DFT results

compound	case	theory	remark	transition level above valence band of Si0.5Ge0.5 (0/-1) [eV]
interstitial O near the SiO2/Si0.5Ge0.5(001) interface, with Si0.5Ge0.5 strained to match Si	2.4 Å from interface 1 in a-SiO2, bonded to 2 Si for q = 0 and to 2 Si for q = -2	TASK	one site in one model; one charge is only metastable; the defect moves or rebonds away from this site; its depth differs with its charge; the same calculation in HSE06 missed its lab check	-0.53